Simulation summary

the gas-phase ion-pair formation e⁻ + SiCl2(OtBu) → SiCl2⁻ + OtBu⁺ (rearranged) + e⁻ was studied in PBE0-D3(BJ)//ωB97X-D3(BJ) (remark: not checked against measurements), where its 0 K thermochemical threshold energy equals 7.73 eV.
the gas-phase dissociative electron attachment e⁻ + Al(acac) → Al + acac⁻ (acac: acetylacetonato) was studied in PBE0-D3(BJ)//ωB97X-D3(BJ) (remark: not checked against measurements), where its 0 K thermochemical threshold energy equals 2.36 eV.